Calculated properties

1. clean TiN(100) surface, surface Ti atom (bonded to 5 N and H; 0.1 Å below the adsorbate-free surface's top heavy atom) beside intact adsorbed SiHCl3, adsorbate coverage of 0.86 per nm²: r2SCAN on r2SCAN+rVV10 geometries (remark: at best metastable, as a reacted form is lower) Bader charge on Ti in the ground state 1.79 e, final-state partial charge on Ti from Bader analysis, including the charge of the core hole 1.42 e
2. bare anatase TiO2(101), surface Ti atom (bonded to 4 O, and to 2 F of the adsorbate; 0.6 Å below the adsorbate-free surface's top heavy atom) beside reacted F2 (split into 2 × F (on Ti)), coverage 0.86 per nm²: r2SCAN on r2SCAN+rVV10 geometries (remark: other products may be lower; less sure, as electrons probably drifted into a level that the hole pulls down) final-state partial charge on Ti from Bader analysis, including the charge of the core hole 2.18 e
3. amorphous HfO2 between TiN(001) electrodes with 5.2 more O per nm², Ti atom (bonded to 1 O at 2.00 Å and 5 N at 2.07 to 2.21 Å; 2.5 Å from the defect's centre; in the electrode's outer plane) at interstitial H (2.4 Å into the amorphous HfO2 from the electrode's outer plane) in a stack: DFT-r2SCAN (remark: one small model of the interface; the stack has a lower, rebuilt form) Bader charge on Ti in the ground state 2.04 e
4. clean C54 TiSi$_2$(001) surface, surface Ti atom (bonded to 8 Si, and to O of the adsorbate; level with the adsorbate-free surface's top heavy atom) beside intact adsorbed EtOH, adsorbate coverage of 0.64 per nm²: r2SCAN on r2SCAN+rVV10 geometries (remark: the thin slab distorts; the surface is metastable, as it has a lower form) Bader charge on Ti in the ground state 1.34 e, final-state partial charge on Ti from Bader analysis, including the charge of the core hole 0.94 e